compound	symmetry	system	theory	remark	surface formation energy [J m-2]
V2Au	C2/m	(001) surface, 17.7 Å film	DFT-PBEsol	-	1.8
Ir2Rh	I4/mmm, no. 139	(1 0 0)-oriented surface, 4.0 Å thin film	DFT (LDA)	-	3.8
YScIn2N4	P4mm	(110) surface, 11.7 Å film	DFT (LDA)	doubtful: it includes the strain energy of another functional's geometry	1.1
UCu2Si2	I4/mmm	(100) surface, 3.9 Å film	DFT-r2SCAN	doubtful: the cell isn't fully relaxed	1.7
Pd2PtGe2	Cmc21	(010) surface, 6.8 Å film	SevenNet-l3i5 (machine-learned potential)	-	0.7
SnPtO4	I41md, no. 109	(1 1 0)-oriented surface, 9.3 Å thin film	HISS+SOC	doubtful: it includes the strain energy of another functional's geometry	1.9
MgNi3	P63/mmc, no. 194	(0001)-oriented surface, 4.1 Å thin film	EAM (force field)	-	1.1
CaGeO3	C2/c	(001) surface, 5.4 Å film	DFT-HSE06	-	0.9
hcp elemental ruthenium	-	(10-11)-oriented surface, 8.2 Å thin film	DFT-HSE06	doubtful: it includes the strain energy of another functional's geometry	3.3
Cd3S2Te	P3m1, no. 156	(11-20)-oriented surface, 6.4 Å thin film	r2SCAN+rVV10	-	0.5
ordered In0.5Ga0.5O	R-3m, no. 166	(11-20)-oriented surface, 4.5 Å thin film	DFT (LDA)	doubtful: it includes the strain energy of another functional's geometry	1.5
NiCu4	I4/m, no. 87	(1 1 0)-oriented surface, 4.0 Å thin film	DFT-r2SCAN	-	2.0
La2Ru2Al	Immm	(100) surface, 6.0 Å film	rev-vdW-DF2	doubtful: it includes the strain energy of another functional's geometry	1.4
Ti3Ni	Cmcm, no. 63	(0 0 1)-oriented surface, 8.2 Å thin film	DFT-HSE06	doubtful: it includes the strain energy of another functional's geometry	2.2
CsNa2TaS4	I-42m, no. 121	(1 0 0)-oriented surface, 14.4 Å thin film	r2SCAN+SOC	doubtful: it includes the strain energy of another functional's geometry	0.2
WAgCu	I4mm, no. 107	(1 0 0)-oriented surface, 10.9 Å thin film	DFT-HSE06	doubtful: it includes the strain energy of another functional's geometry	1.8